Within rev-vdW-DF2, BH2 adsorbed on the Ru (0001) facet is found to have a shortest interfacial B–Ru bond, adsorbate B to surface Ru of 2.08 Å, a shortest interfacial H–Ru bond, adsorbate H to surface Ru of 1.85 Å and an adsorbate B–H bond length of 1.31 Å.